Simulation summary

crystal	space group	system	theory	result
PtSnTe	Pca21	Sb on Te's site	r²SCAN with HSE06 band edges	acceptor level (0/-) above E_v 0.00 eV; acceptor level (0/-) below E_c 0.16 eV
BiInO3	No. 62	(1 0 0) surface, 2 O termination above BiO	DFT (r2SCAN)	surface energy γ 0.86 J/m^2
Rb2YScTe4	No. 10	Mg_{Sc} defect, optimal growth conditions for forming the defect	r²SCAN+rVV10 with HSE06 band edges	defect formation energy E^f for a mid-gap Fermi level 0.16 eV
Ca2VN3	No. 15	(0 1 0) surface, 2 Ca termination above 2 N, from the bulk band edges	DFT (r2SCAN)	VBM depth below vacuum 2.79 eV